Computed values

- ordered Al₀.₅Ga₀.₅P [P3m1]: DFT (PBE) mass density 3.158 g/cm^3, mean nearest-neighbor separation 2.381 angstrom, lattice parameter a 3.883 angstrom, unit-cell edge length c 12.78 angstrom, ⟨d⟩ from the Al site to its 4 NNs 2.382 angstrom
- cubic K2SnBr6 [Fm-3m], -1% biaxial strain in the (110) plane: RPBE energy difference ΔE with respect to the unstrained lattice 0.514 meV per atom, average in-plane stress (tensile positive) -0.227 GPa
- ordered Al₀.₅Ga₀.₅N [P3m1]: PET-OMAD-S (machine-learned potential) polycrystalline shear modulus in the Voigt-Reuss-Hill approximation 106.2 GPa, polycrystalline Young's modulus (Hill) 268.4 GPa, elastic constant C11 347.2 GPa, elastic constant C12 130.8 GPa, elastic constant C13 94.89 GPa, elastic constant C33 362.9 GPa
- Mg₃Ho₇Fe₂ [Cm]: DFT (PBE) average volume per atom 25 Å³/atom
- scheelite-type sodium perrhenate, +1.2% equibiaxial strain in (001): DFT (PBEsol) out-of-plane strain normal to (001) -1.013 %
- rock-salt titanium monocarbide: DFT (PBE) mass density 4.879 g/cm^3, mean nearest-neighbor separation 2.168 angstrom, lattice parameter a 4.336 angstrom, ⟨d⟩ from the Ti site to its 6 NNs 2.168 angstrom [experiment: density = 4.92 g/cm³ (298 K), a = 4.318 Å (298 K)]
- GeSi3 [P3m1], +2.4% biaxial strain in the (0001) plane: PW91 minimum optical phonon frequency ω_min at the Γ point (imaginary modes negative) 85.69 cm-1
- HfTi₂NiSi₄ [Pm], P = 15 GPa: DFT (PBEsol) density of states at the Fermi energy 0.448 states/eV per atom